Computed values

K<sub>5</sub>H<sub>4</sub>Cl in R-3m / HSE / optical absorption threshold at 10 per micron: 4.718 eV / reflectance (589 nm): 5.419 % / refractive index at 589 nm: 1.607 / extinction coefficient k at 589 nm: 0.000 / refractive index at 193 nm: 1.683 / extinction coefficient k at 193 nm: 0.993
Hf3NbO8 in P-4m2, -0.75% biaxial strain in the (001) plane / r²SCAN / E<sub>strained</sub> − E<sub>unstrained</sub>: 2.608 meV per atom / mean in-plane normal stress in the tension-positive convention: -4.848 GPa
Ti<sub>4</sub>Al<sub>3</sub> in P6/mmm / r²SCAN / length of lattice vector a: 5.148 angstrom / unit-cell edge length c: 4.932 angstrom / D<sub>calc</sub>: 3.997 g/cc / ⟨d<sub>NN</sub>⟩: 2.574 angstrom / shortest Ti–X distance (X in the first shell): 2.269 angstrom / maximum first-shell bond length around titanium: 3.181 angstrom
HfZn<sub>7</sub> in Fm-3m / PET-OMAD-S (machine-learned potential) / atomic volume: 15.3 A^3/atom
Co<sub>3</sub>Cu<sub>3</sub>Al<sub>2</sub> in Amm2, biaxial ε<sub>∥</sub> = +1.5%, (001) plane / EAM (force field) / E<sub>strained</sub> − E<sub>unstrained</sub>: 2.158 meV per atom / mean in-plane normal stress in the tension-positive convention: 1.771 GPa
MgTi<sub>3</sub>C in Pm-3m, with the lattice vectors of MgZr<sub>3</sub>C / LDA / near-Fermi-level density of states (DOS, window half-width ≈ 0.2 eV): 0.835 states/eV per atom
K<sub>2</sub>LaYO<sub>4</sub> in P2/m / revTPSS / directionally averaged hole effective mass (harmonic mean): 1.193 m_e / median photon energy hν for optical transitions: 8.705 eV
strontium nickelate in P6<sub>3</sub>mc / r²SCAN / effective mass of electrons: 1.56 m_e